DFT results

orthorhombic Ta<sub>2</sub>NbMoCo<sub>12</sub> (Imm2) by DFT-PBE -> mean distance from Mo to its 12 nearest neighbours 2.563 Å